| compound | symmetry | method | result | expt. |
|---|---|---|---|---|
| Ba3CS | C2 | DFT-r2SCAN | D_calc 3.75 g/cc; ΔE vs. competing phases 12 meV per atom; atomization energy per atom 4.34 eV per atom; density of states at the Fermi energy 0.29 per eV per atom | - |
| 2H-VSe2 | - | r2SCAN+rVV10 | D_calc 5.61 g/cc; atomization energy per atom 4.30 eV per atom | - |
| PbAlF7 | P2/c | DFT-r2SCAN | D_calc 5.78 g/cc; atomization energy per atom 4.21 eV per atom | - |
| Zn3In2O4 | I-4m2 | DFT-r2SCAN | D_calc 5.80 g/cc; ΔE vs. competing phases 98 meV per atom; atomization energy per atom 3.62 eV per atom; density of states at the Fermi energy 0.09 per eV per atom | - |
| ZnSO3·5H2O | P1 | r2SCAN+rVV10 | D_calc 2.40 g/cc; ΔE vs. competing phases 40 meV per atom; atomization energy per atom 3.71 eV per atom | - |
| SrMgVF6 | C2/c | r2SCAN+U | D_calc 4.04 g/cc | - |
| BiCu4O4 | P1 | r2SCAN+rVV10 | D_calc 7.27 g/cc; ΔE vs. competing phases 71 meV per atom; atomization energy per atom 4.14 eV per atom | - |
| PtHfTeSe6 | P2_1/m | r2SCAN+rVV10 | D_calc 7.20 g/cc; ΔE vs. competing phases 21 meV per atom; atomization energy per atom 4.15 eV per atom | - |
| V2MoO7 | P-1 | r2SCAN+U+rVV10 | D_calc 4.20 g/cc; ΔE vs. competing phases 54 meV per atom; density of states at the Fermi energy 0.05 per eV per atom | - |
| BaSiBi2 | P2_1 | DFT-r2SCAN | D_calc 7.04 g/cc; ΔE vs. competing phases 64 meV per atom; atomization energy per atom 3.35 eV per atom; density of states at the Fermi energy 0.14 per eV per atom | - |
| BaCoPtO4 | P1 | r2SCAN+U | D_calc 7.96 g/cc; ΔE vs. competing phases 78 meV per atom | - |
| InRu2O6 | P4_2/mnm | DFT-r2SCAN | D_calc 6.75 g/cc; ΔE vs. competing phases 18 meV per atom; atomization energy per atom 4.85 eV per atom; density of states at the Fermi energy 0.31 per eV per atom | - |
| Mn3O4F2 | P4_2/mnm | r2SCAN+U | D_calc 4.71 g/cc; density of states at the Fermi energy 0.121 per eV per atom | - |
| beta-Fe2O(PO4) | I41/amd | r2SCANh | D_calc 4.16 g/cc | Fe2O(PO4) (α, Pnma): density 4.039 g/cm³ (single crystal) |
| Zn2MnSnO6 | Imma | r2SCAN+U+rVV10 | D_calc 5.88 g/cc; ΔE vs. competing phases 54 meV per atom | - |
| Nb2Mn | I4/mmm | DFT-r2SCAN | D_calc 8.55 g/cc; ΔE vs. competing phases 82 meV per atom; atomization energy per atom 5.30 eV per atom; density of states at the Fermi energy 0.47 per eV per atom | - |
| Ca4MgO5 | R-3m | r2SCAN+U | D_calc 3.42 g/cc | - |
| MnSi2Bi | P4/nmm | r2SCAN+rVV10 | D_calc 7.33 g/cc; ΔE vs. competing phases 176 meV per atom; atomization energy per atom 3.94 eV per atom; density of states at the Fermi energy 0.32 per eV per atom | - |
| Te2Se2O3 | P1 | r2SCAN+rVV10 | D_calc 5.14 g/cc; ΔE vs. competing phases 35 meV per atom; atomization energy per atom 3.40 eV per atom | - |
| ScMo2(BO3)3 | P-3c1 | r2SCAN+U | D_calc 4.52 g/cc; ΔE vs. competing phases 0 meV per atom | - |
| V5Mn2Zn3 | P6/mmm | DFT-r2SCAN | D_calc 6.56 g/cc; ΔE vs. competing phases 207 meV per atom; atomization energy per atom 3.36 eV per atom; density of states at the Fermi energy 0.61 per eV per atom | - |
| Ca3FeO4 | Pmmm | DFT-r2SCAN | D_calc 3.77 g/cc; ΔE vs. competing phases 70 meV per atom; atomization energy per atom 5.50 eV per atom | - |
| SrInAlO4 | P2_12_12_1 | DFT-r2SCAN | D_calc 5.28 g/cc; ΔE vs. competing phases 71 meV per atom; atomization energy per atom 5.45 eV per atom | - |
| BaMoS4 | I4_1/a | DFT-r2SCAN | D_calc 3.49 g/cc; atomization energy per atom 4.43 eV per atom | - |
| Sr2TeO5 | P2_1/c | DFT-r2SCAN | D_calc 5.39 g/cc; ΔE vs. competing phases 19 meV per atom; atomization energy per atom 4.82 eV per atom | - |
| V3SiO6 | I4_1/amd | r2SCAN+U | D_calc 4.38 g/cc; ΔE vs. competing phases 110 meV per atom | - |
| CuGaSi2N4 | I-4 | DFT-r2SCAN | D_calc 5.08 g/cc; atomization energy per atom 5.23 eV per atom | - |
| La2MgNiO5 | I4/mmm | r2SCAN+U | D_calc 6.31 g/cc; ΔE vs. competing phases 70 meV per atom | - |
| BaMnCrO6 | P6_3mc | r2SCAN+U | D_calc 4.56 g/cc; ΔE vs. competing phases 331 meV per atom | - |
| AlBSF4 | P21 | r2SCAN+rVV10 | D_calc 2.53 g/cc; ΔE vs. competing phases 50 meV per atom; atomization energy per atom 5.26 eV per atom | - |
| SrMn3HfN5 | Cmc2_1 | DFT-r2SCAN | D_calc 6.65 g/cc; ΔE vs. competing phases 210 meV per atom; atomization energy per atom 4.97 eV per atom | - |
| SmCrS3 | Pnma | DFT-r2SCAN | D_calc 5.29 g/cc; ΔE vs. competing phases 0 meV per atom | - |